{"compound": "Pca2₁ ZrO2 with 6.25% Ge on the cation sites", "system": "(111) film at -2% biaxial strain, one quasi-random Zr30Ge2O64 cell, uniform polarization reversal with the polar and spacer layers swapping roles", "method": "GGA-PBEsol", "remark": "not checked against measurements", "energy difference between the reversed and initial states at fixed dopant positions [meV per formula unit]": 0.0, "Psp (half the switching charge along c) [μC/cm2]": 47.6}
{"compound": "Pca2₁ HfO2 with 3.12% Ce on the cation sites", "system": "stress-free, one quasi-random Hf31CeO64 cell, uniform polarization reversal with the polar and spacer layers swapping roles", "method": "GGA-PBEsol", "remark": "not checked against measurements", "energy difference between the reversed and initial states at fixed dopant positions [meV per formula unit]": 0.0, "Psp (half the switching charge along c) [μC/cm2]": 53.1}
{"compound": "polar orthorhombic (space group No. 29) Hf0.5Zr0.5O2 co-substituted with Al (6.25% of cation sites) and Sc (6.25% of cation sites) plus compensating O-site vacancies (3.12% of O sites)", "system": "stress-free, one quasi-random Hf14Zr14Al2Sc2O62 cell, uniform polarization reversal through the tetragonal structure", "method": "LDA", "remark": "not checked against measurements; a more distorted form of the stress-free polar phase is lower", "energy difference between the reversed and initial states at fixed dopant positions [meV per formula unit]": 45.7, "Psp (half the switching charge along c) [μC/cm2]": 46.5}
{"compound": "HfO2:(Gd,Nb) in the polar Pca2₁ phase, on 3.12% and 3.12% of cation sites respectively", "system": "stress-free, one quasi-random Hf30GdNbO64 cell, uniform polarization reversal with the polar and spacer layers swapping roles", "method": "LDA", "remark": "not checked against measurements", "energy difference between the reversed and initial states at fixed dopant positions [meV per formula unit]": 0.3, "Psp (half the switching charge along c) [μC/cm2]": 56.7}
{"compound": "polar orthorhombic (Pca21) ZrO2 with Mg on 3.12% of the cation sites and compensating vacancies on 1.56% of the O sites", "system": "(001) film at +2% biaxial strain, one quasi-random Zr31MgO63 cell, uniform polarization reversal through the tetragonal structure", "method": "LDA", "remark": "not checked against measurements; the tetragonal structure is no minimum here, so the path may pass by others", "energy difference between the reversed and initial states at fixed dopant positions [meV per formula unit]": 6.7, "Psp (half the switching charge along c) [μC/cm2]": 46.2}
{"compound": "polar orthorhombic (Pca21) HfO2 with B on 6.25% of the cation sites and compensating vacancies on 1.56% of the O sites", "system": "stress-free, one quasi-random Hf30B2O63 cell, uniform polarization reversal with the polar and spacer layers swapping roles", "method": "LDA", "remark": "not checked against measurements", "energy difference between the reversed and initial states at fixed dopant positions [meV per formula unit]": 88.1, "Psp (half the switching charge along c) [μC/cm2]": 44.4}
{"compound": "Pca2₁ HfO2 with 25% Sn on the cation sites", "system": "stress-free, one quasi-random Hf24Sn8O64 cell, uniform polarization reversal with the polar and spacer layers swapping roles", "method": "r2SCAN+rVV10", "remark": "not checked against measurements", "energy difference between the reversed and initial states at fixed dopant positions [meV per formula unit]": -2.9, "Psp (half the switching charge along c) [μC/cm2]": 41.6}
{"compound": "polar orthorhombic (Pca21) Hf0.5Zr0.5O2 with Fe on 6.25% of the cation sites and compensating vacancies on 1.56% of the O sites", "system": "stress-free, one quasi-random Hf15Zr15Fe2O63 cell, uniform polarization reversal with the polar and spacer layers swapping roles", "method": "r2SCAN+rVV10", "remark": "not checked against measurements", "energy difference between the reversed and initial states at fixed dopant positions [meV per formula unit]": 13.3, "Psp (half the switching charge along c) [μC/cm2]": 49.2}
{"compound": "HfO2:(Y,Ta) in the polar Pca2₁ phase, on 6.25% and 6.25% of cation sites respectively", "system": "stress-free, one quasi-random Hf28Y2Ta2O64 cell, uniform polarization reversal with the polar and spacer layers swapping roles", "method": "r2SCAN+rVV10", "remark": "not checked against measurements", "energy difference between the reversed and initial states at fixed dopant positions [meV per formula unit]": -1.8, "Psp (half the switching charge along c) [μC/cm2]": 53.7}
{"compound": "polar o-ZrO2 (Pca2_1) with a cation sublattice that is 6.25% Mo and 3.12% vacant, the vacancies compensating the Mo", "system": "stress-free, one quasi-random Zr29Mo2O64 cell, uniform polarization reversal with the polar and spacer layers swapping roles", "method": "GGA-PBEsol", "remark": "not checked against measurements", "energy difference between the reversed and initial states at fixed dopant positions [meV per formula unit]": 9.1, "Psp (half the switching charge along c) [μC/cm2]": 56.6}
{"compound": "polar orthorhombic (Pca21) Hf0.5Zr0.5O2 with Ca on 3.12% of the cation sites and compensating vacancies on 1.56% of the O sites", "system": "(111) film at +2% biaxial strain, one quasi-random Zr16Hf15CaO63 cell, uniform polarization reversal with the polar and spacer layers swapping roles", "method": "LDA", "remark": "not checked against measurements", "energy difference between the reversed and initial states at fixed dopant positions [meV per formula unit]": 12.5, "Psp (half the switching charge along c) [μC/cm2]": 47.8}
{"compound": "ferroelectric orthorhombic phase of HfO2 with 25% Zr on cation sites, the dopants filling neighbouring cation layers perpendicular to [010] one after another", "system": "stress-free, Hf24Zr8O64 cell, uniform polarization reversal with the polar and spacer layers swapping roles", "method": "LDA", "remark": "not checked against measurements", "energy difference between the reversed and initial states at fixed dopant positions [meV per formula unit]": 0.0, "Psp (half the switching charge along c) [μC/cm2]": 56.8}
{"compound": "HfO2:(Gd,Ta) in the polar Pca2₁ phase, on 12.5% and 12.5% of cation sites respectively", "system": "stress-free, one quasi-random Hf24Gd4Ta4O64 cell, uniform polarization reversal with the polar and spacer layers swapping roles", "method": "LDA", "remark": "not checked against measurements", "energy difference between the reversed and initial states at fixed dopant positions [meV per formula unit]": -7.9, "Psp (half the switching charge along c) [μC/cm2]": 55.6}
{"compound": "Pca2₁ ZrO2 with 6.25% Ce on the cation sites", "system": "(111) film at +3% biaxial strain, one quasi-random Zr30Ce2O64 cell, uniform polarization reversal with the polar and spacer layers swapping roles", "method": "r²SCAN", "remark": "not checked against measurements", "energy difference between the reversed and initial states at fixed dopant positions [meV per formula unit]": 0.0, "Psp (half the switching charge along c) [μC/cm2]": 36.0}
{"compound": "polar orthorhombic (space group No. 29) HfO2 co-substituted with La (6.25% of cation sites) and Ce (3.12% of cation sites) plus compensating O-site vacancies (1.56% of O sites)", "system": "stress-free, one quasi-random Hf29La2CeO63 cell, uniform polarization reversal with the polar and spacer layers swapping roles", "method": "LDA", "remark": "not checked against measurements", "energy difference between the reversed and initial states at fixed dopant positions [meV per formula unit]": 20.4, "Psp (half the switching charge along c) [μC/cm2]": 47.7}
{"compound": "polar orthorhombic (Pca21) ZrO2 with Lu on 6.25% of the cation sites and Ta on 6.25% of the cation sites", "system": "stress-free, one quasi-random Zr28Lu2Ta2O64 cell, uniform polarization reversal with the polar and spacer layers swapping roles", "method": "GGA-PBEsol", "remark": "not checked against measurements", "energy difference between the reversed and initial states at fixed dopant positions [meV per formula unit]": -1.2, "Psp (half the switching charge along c) [μC/cm2]": 54.4}